| Formula | Symmetry | Method | Result |
|---|---|---|---|
| Bi(SeO3)Cl | Pnma, #62 | r2SCAN | energy spacing of the two uppermost valence bands 0.00 eV |
| RbNa2Mn3(P2O7)2Cl | C2/c, #15 | r2SCAN+U | Pugh's ratio B/G 1.75; v_l 5.67 km/s; sound velocity v_T (shear mode) 3.23 km/s; average acoustic velocity 3.59 km/s; Debye temperature 451 K; κ_min 1.2 W/mK |